First-principles data

With scalar-relativistic r²SCAN, we obtain for an isolated neutral Li–Au atom pair (unrestricted formalism, lowest electronic state obtained) a net number of unpaired electrons at 0.125 Å of 2, a net number of unpaired electrons at 0.15 Å of 2, a net number of unpaired electrons at 0.2 Å of 2, a net number of unpaired electrons at 0.25 Å of 2, a net number of unpaired electrons at 0.3 Å of 2 and a net number of unpaired electrons at 0.35 Å of 0.00.
With scalar-relativistic ωB97M-V, we obtain for an isolated pair of neutral Kr and Hg atoms (lowest electronic state found, spin-unrestricted) (remark: unlike r2SCAN's) a net number of unpaired electrons at 0.35 Å of 2, a net number of unpaired electrons at 0.45 Å of 2 and a net number of unpaired electrons at 0.7 Å of 0.00.
Calculations on an isolated neutral Au–Pb atom pair (unrestricted formalism, lowest electronic state obtained) with scalar-relativistic LDA (remark: unlike r2SCAN's) yield a net number of unpaired electrons at 1.5 Å of 1.
Calculations on an isolated neutral Br–Au atom pair (unrestricted formalism, lowest electronic state obtained) with scalar-relativistic ωB97M-V (remark: unlike r2SCAN's) yield a net number of unpaired electrons at 0.35 Å of 2.
Calculations on an isolated neutral Cu–Cs atom pair (unrestricted formalism, lowest electronic state obtained) with scalar-relativistic r²SCAN yield a net number of unpaired electrons at 0.9 Å of 0.00, a net number of unpaired electrons at 1 Å of 0.00, a net number of unpaired electrons at 1.1 Å of 0.00, a net number of unpaired electrons at 1.2 Å of 0.00, a net number of unpaired electrons at 1.3 Å of 0.00 and a net number of unpaired electrons at 1.4 Å of 0.00.
With scalar-relativistic r²SCAN, we obtain for an isolated pair of neutral K and Ge atoms (lowest electronic state found, spin-unrestricted) a net number of unpaired electrons at 0.2 Å of 3, a net number of unpaired electrons at 0.25 Å of 3, a net number of unpaired electrons at 0.3 Å of 3, a net number of unpaired electrons at 0.35 Å of 1, a net number of unpaired electrons at 0.4 Å of 1 and a net number of unpaired electrons at 0.45 Å of 3.
Calculations on an isolated pair of neutral Ag and Ba atoms (lowest electronic state found, spin-unrestricted) with scalar-relativistic CCSD(T) (remark: unlike r2SCAN's) yield a net number of unpaired electrons at 0.6 Å of 5 and a net number of unpaired electrons at 0.7 Å of 5.
Calculations on an isolated neutral As–Tc atom pair (unrestricted formalism, lowest electronic state obtained) with scalar-relativistic MP2 (remark: unlike r2SCAN's) yield a net number of unpaired electrons at 2.2 Å of 2.
With scalar-relativistic MP2, we obtain for an isolated neutral Li–Zr atom pair (unrestricted formalism, lowest electronic state obtained) (remark: unlike r2SCAN's) a net number of unpaired electrons at 0.35 Å of 1, a net number of unpaired electrons at 1.6 Å of 1, a net number of unpaired electrons at 1.8 Å of 1 and a net number of unpaired electrons at 2 Å of 3.
With scalar-relativistic r²SCAN, we obtain for an isolated neutral P–Co atom pair (unrestricted formalism, lowest electronic state obtained) a net number of unpaired electrons at 0.2 Å of 0.00, a net number of unpaired electrons at 0.25 Å of 2, a net number of unpaired electrons at 0.3 Å of 2, a net number of unpaired electrons at 0.35 Å of 2, a net number of unpaired electrons at 0.4 Å of 2 and a net number of unpaired electrons at 0.45 Å of 2.
Calculations on an isolated neutral He–Ca atom pair (unrestricted formalism, lowest electronic state obtained) with scalar-relativistic MP2 (remark: unlike r2SCAN's) yield a net number of unpaired electrons at 0.15 Å of 0.00, a net number of unpaired electrons at 0.45 Å of 0.00 and a net number of unpaired electrons at 0.5 Å of 0.00.
With scalar-relativistic LDA, we obtain for an isolated neutral Na–Zn atom pair (unrestricted formalism, lowest electronic state obtained) (remark: unlike r2SCAN's) a net number of unpaired electrons at 0.8 Å of 1.
Calculations on an isolated neutral Sb–Xe atom pair (unrestricted formalism, lowest electronic state obtained) with scalar-relativistic ωB97M-V (remark: unlike r2SCAN's) yield a net number of unpaired electrons at 0.35 Å of 1, a net number of unpaired electrons at 0.7 Å of 3 and a net number of unpaired electrons at 2.8 Å of 1.
Calculations on an isolated neutral C–Cu atom pair (unrestricted formalism, lowest electronic state obtained) with scalar-relativistic r²SCAN yield a net number of unpaired electrons at 0.4 Å of 1, a net number of unpaired electrons at 0.45 Å of 1, a net number of unpaired electrons at 0.5 Å of 3, a net number of unpaired electrons at 0.6 Å of 3, a net number of unpaired electrons at 0.7 Å of 3 and a net number of unpaired electrons at 0.8 Å of 3.
With scalar-relativistic r²SCAN, we obtain for an isolated neutral N–Ne atom pair (unrestricted formalism, lowest electronic state obtained) a net number of unpaired electrons at 0.7 Å of 1, a net number of unpaired electrons at 0.8 Å of 1, a net number of unpaired electrons at 0.9 Å of 1, a net number of unpaired electrons at 1 Å of 1, a net number of unpaired electrons at 1.1 Å of 1 and a net number of unpaired electrons at 1.2 Å of 1.
With scalar-relativistic PBE0, we obtain for an isolated neutral Si–Hf atom pair (unrestricted formalism, lowest electronic state obtained) (remark: unlike r2SCAN's) a net number of unpaired electrons at 1.3 Å of 0.00 and a net number of unpaired electrons at 1.6 Å of 0.00.
Calculations on an isolated neutral N–Sb atom pair (unrestricted formalism, lowest electronic state obtained) with scalar-relativistic MP2 (remark: unlike r2SCAN's) yield a net number of unpaired electrons at 1 Å of 0.00.
Calculations on an isolated neutral C–F atom pair (unrestricted formalism, lowest electronic state obtained) with scalar-relativistic r²SCAN yield a net number of unpaired electrons at 0.25 Å of 3, a net number of unpaired electrons at 0.3 Å of 3, a net number of unpaired electrons at 0.35 Å of 1, a net number of unpaired electrons at 0.4 Å of 1, a net number of unpaired electrons at 0.45 Å of 1 and a net number of unpaired electrons at 0.5 Å of 1.
With scalar-relativistic Hartree-Fock, we obtain for an isolated neutral Rh–Cs atom pair (unrestricted formalism, lowest electronic state obtained) (remark: unlike r2SCAN's) a net number of unpaired electrons at 0.5 Å of 2, a net number of unpaired electrons at 0.6 Å of 4, a net number of unpaired electrons at 0.7 Å of 2, a net number of unpaired electrons at 0.9 Å of 2 and a net number of unpaired electrons at 2.2 Å of 2.
With scalar-relativistic r²SCAN, we obtain for an isolated neutral Ge–Pd atom pair (unrestricted formalism, lowest electronic state obtained) a net number of unpaired electrons at 1.3 Å of 2, a net number of unpaired electrons at 1.4 Å of 0.00, a net number of unpaired electrons at 1.5 Å of 0.00, a net number of unpaired electrons at 1.6 Å of 0.00, a net number of unpaired electrons at 1.8 Å of 0.00 and a net number of unpaired electrons at 2 Å of 0.00.
With scalar-relativistic r²SCAN, we obtain for an isolated neutral Na–Br atom pair (unrestricted formalism, lowest electronic state obtained) a net number of unpaired electrons at 1.8 Å of 0.00 and a net number of unpaired electrons at 2 Å of 0.00.
Calculations on a homonuclear pair of neutral fluorine atoms in isolation (unrestricted formalism, lowest electronic state obtained) with scalar-relativistic r²SCAN yield a net number of unpaired electrons at 1.3 Å of 0.00.
Calculations on an isolated neutral Ti–Co atom pair (unrestricted formalism, lowest electronic state obtained) with scalar-relativistic r²SCAN yield a net number of unpaired electrons at 1.1 Å of 1, a net number of unpaired electrons at 1.2 Å of 1, a net number of unpaired electrons at 1.3 Å of 1, a net number of unpaired electrons at 1.4 Å of 1, a net number of unpaired electrons at 1.5 Å of 1 and a net number of unpaired electrons at 1.6 Å of 1.
With scalar-relativistic Hartree-Fock, we obtain for an isolated neutral Rb–Nb atom pair (unrestricted formalism, lowest electronic state obtained) (remark: unlike r2SCAN's) a net number of unpaired electrons at 0.3 Å of 0.00, a net number of unpaired electrons at 1.1 Å of 4, a net number of unpaired electrons at 1.2 Å of 4, a net number of unpaired electrons at 2 Å of 6 and a net number of unpaired electrons at 2.8 Å of 4.